When a neutral Zr self-interstitial (Zr_i) in orthorhombic YZrZn [Cmcm] (36-atom cell) is calculated with hybrid DFT (HSE06), the density of states within about 0.4 eV of the Fermi level is 0.663 states/eV per atom.